Simulation summary

bare W(110), reaction IiPr → C9H15N2* + H* (by C-H scission; IiPr = 1,3-diisopropylimidazol-2-ylidene), 1.13 nm² cell by r2SCAN+rVV10 → Bader charge of the reacting W atom at the transition state 0.25 e, Bader charge of the reacting C atom at the transition state -0.23 e, Bader charge of the reacting H atom at the transition state -0.15 e